formula  symmetry  case  method  bulk elastic modulus [GPa]
Ti2TaNbC4  Pmm2, no. 25  -  PBEsol  299
NiGaAl  F-43m  -  PBEsol  123
Ru4RhAl  P-6m2  -  PET-MAD-S 1.6 (machine-learned potential)  235
AgIr2Sn2  P-3m1, no. 164  -  HSE06  154
LaPtTe  P-6m2  -  HSE06  94
La2WN4  Fddd, no. 70  -  PET-MAD-S 1.6+D3(BJ) (machine-learned potential)  126
HgZn3S2Se2  Pmm2, no. 25  -  BEEF-vdW  55
NaLiNb2O4  P-6m2  2 + 2 superlattice  PET-MAD-S 1.6 (machine-learned potential)  136
ZrPtPdIn  F-43m  -  HSE03  163
Y4O  Pm-3m, no. 221  -  LDA  72
Mg2SiGeAs4  I-4  -  PBEsol  60
Zr2Sn  I4/mcm, no. 140  -  HSE06  113
CoCu2  C2/m, no. 12  -  PET-OMat-S (machine-learned potential)  154
Mg2Pb2Se3Te  Cm  -  PBEsol  34
CaBe2P2  P-3m1  -  PBEsol  86
MgCd3Se4  Cm, no. 8  -  PET-OMAD-S (machine-learned potential)  50
TaNi6Cd  P4/mmm, no. 123  -  PBEsol  205
Sr2Au3Si  R-3m, no. 166  -  PET-OMat-S (machine-learned potential)  58
Sr3Al2SnGe  Imm2, no. 44  -  HSE06  41
RuPt  P4/mmm, no. 123  -  PET-OMAD-S (machine-learned potential)  301
Al2AsSb  P3m1, no. 156  -  LDA  63
ScAl4Sb3P2  P1, no. 1  -  r2SCAN  62
Ca4Ta2O9  P63/m  -  PBEsol  107
K3AuI2  I4/mmm, no. 139  -  PBEsol  12
CdBiP  I212121, no. 24  -  PBEsol  37
NiAu3In2  P-3m1  -  HSE06  122
AgCu4In  F-43m, no. 216  -  PBEsol  130
NaSr2AcTe3Se  Pm  -  MACE-MPA-0 (machine-learned potential)  32
CdHgZn2S4  R3m, no. 160  -  PBEsol  67
Zn2SnSiO6  R3  -  SevenNet-0+D3(BJ) (machine-learned potential)  166
Y4Bi3Sb  Cmmm, no. 65  -  PBEsol  61
NbMoN  P4/nmm, no. 129  -  PBEsol  312